Calculations on Sc₃PdAuIn₃ (space group #174) with DFT-r2SCAN yield a unscreened plasma energy of free electrons of 4.02 eV, a least unscreened plasma energy over polarisations of 3.00 eV, a lowest plasmon of 12.35 eV, a plasmonic quality −ε1/ε2 at 633 nm of 0.22, a sunlight absorbed by an opaque piece of 39 % and a daylight through a 10 nm film of 27 %.
Calculations on Ti2CoRh (space group Fm-3m) with DFT-r2SCAN yield a unscreened plasma energy of free electrons of 4.16 eV, a lowest plasmon of 12.61 eV, a sunlight absorbed by an opaque piece of 46 %, a daylight through a 10 nm film of 20 % and a mean interband ε2 from 800 to 2500 nm of 32.
Calculations on TiRhIrIn (space group F-43m) with DFT-r2SCAN yield a unscreened plasma energy of free electrons of 3.08 eV, a lowest plasmon of 13.99 eV, a sunlight absorbed by an opaque piece of 49 %, a daylight through a 10 nm film of 24 % and a mean interband ε2 from 800 to 2500 nm of 25.
Calculations on ZrFeIr₄Zn₂ (space group #123) with DFT-r2SCAN yield a unscreened plasma energy of free electrons of 3.61 eV, a least unscreened plasma energy over polarisations of 3.49 eV, a lowest plasmon of 14.50 eV, a sunlight absorbed by an opaque piece of 45 %, a daylight through a 10 nm film of 16 % and a width of hyperbolic range of 0.00 eV.
Calculations on Hg₂In₂ClF (space group #26) with r2SCAN+rVV10 yield a unscreened plasma energy of free electrons of 1.87 eV, a least unscreened plasma energy over polarisations of 0.54 eV, a lowest plasmon of 9.35 eV, an interband onset of 0.52 eV, a sunlight absorbed by an opaque piece of 55 % and a daylight through a 10 nm film of 27 %.
Calculations on LaPdAgSi₂ (space group #119) with DFT-r2SCAN yield a unscreened plasma energy of free electrons of 5.17 eV, a least unscreened plasma energy over polarisations of 4.73 eV, a lowest plasmon of 14.10 eV, a sunlight absorbed by an opaque piece of 46 %, a daylight through a 10 nm film of 34 % and a width of hyperbolic range of 0.00 eV.
With r2SCAN+rVV10, we obtain for Ba₂Y₃Se₆ (space group #12) a unscreened plasma energy of free electrons of 2.54 eV, a least unscreened plasma energy over polarisations of 2.35 eV, a lowest plasmon of 1.11 eV, a width of clear window above plasmon of 1.94 eV, a sunlight absorbed by an opaque piece of 76 % and a daylight through a 10 nm film of 91 %.
With r2SCAN+rVV10, we obtain for Sn₄As₃Se (space group #12) a unscreened plasma energy of free electrons of 7.20 eV, a least unscreened plasma energy over polarisations of 6.84 eV, a lowest plasmon of 16.03 eV, a sunlight absorbed by an opaque piece of 29 %, a daylight through a 10 nm film of 10 % and a width of hyperbolic range of 0.00 eV.